DFT results

* sodium disilicate [Cc], gap: G0W0: the Bethe-Salpeter equation (on r2SCAN's bands) binding energy of the lowest singlet exciton by the Bethe-Salpeter equation 1.071 eV